First-principles data

| compound | space group | system | functional | average outward displacement of the defect's nearest neighbors [Å] | maximum host-atom displacement [Å] |
|---|---|---|---|---|---|
| V<sub>2</sub>Cr<sub>3</sub> | I4/mmm | Cr<sub>V</sub><sup>×</sup> defect, 25-atom host supercell | r2SCAN | -0.012 | 0.022 |